BaMgSnSe4 (P4/nbm, #125) / PBEsol / static relative permittivity: 9.1
NaGaSbH (P3m1, #156) / PBEsol (remark: doubtful) / static relative permittivity: 17.4
MgCdO2 (R-3m) / LDA+U / static relative permittivity: 14.3
NaLiRaSnSe4 (I-4, #82), uniaxially strained by +2.4% along [001] / r2SCAN / static relative permittivity: 9.6
double perovskite LiLa2TaO6 / PBEsol / static relative permittivity: 30.7
Rb2AgInCl6 (Fm-3m, #225), same cell size and shape as Rb2AgGaCl6 / PBEsol (remark: doubtful) / static relative permittivity: 11.0
Rb2AuCuSe2 (C2/m, #12), same cell size and shape as Cs2AuCuSe2 / PBEsol / static relative permittivity: 10.7
Rb2BaThTe4 (P2/m, #10) / PBEsol / static relative permittivity: 12.3
TiSi4C5 (P3m1) / r2SCAN / static relative permittivity: 13.2
MgYNO (Pmc2_1, #26) / r2SCAN+D3(BJ)-ATM / static relative permittivity: 13.2
MgSc2SnN4 (I-42m, #121) / PBEsol / static relative permittivity: 11.2
Fr3Cs3H2F4 (C2/m) / PBEsol / static relative permittivity: 10.6
LuAlSi2O7 (C2, #5) / PBEsol / static relative permittivity: 10.5
Al3GaO4 (P1, #1), uniaxially strained by -1.2% along [001] / r2SCAN / static relative permittivity: 6.7
CaMgSe2 (R-3m) / PBEsol / static relative permittivity: 14.1
chalcopyrite silver aluminum sulfide / AM05 / static relative permittivity: 8.2
RbLiF2 (Cmcm, #63) / r2SCAN / static relative permittivity: 5.9
CaIn2PbBr6 (R3, #146), uniaxially strained by -3% along [0001] / PBEsol / static relative permittivity: 14.6
ZnInF5 (C2/c, #15) / PBEsol / static relative permittivity: 9.7
Y6Al5InO18 (Cm) / PBEsol / static relative permittivity: 12.2
Rb2MgGeO4 (I-4) / r2SCAN / static relative permittivity: 8.7
MgCdZnS3 (P1), on the lattice of MgCdZnSe3 / PBEsol / static relative permittivity: 10.6
Ag2TlBiCl6 (R3, #146) / PBEsol / static relative permittivity: 14.0
Mg4ZnSSe4 (R3m, #160) / PBEsol / static relative permittivity: 7.8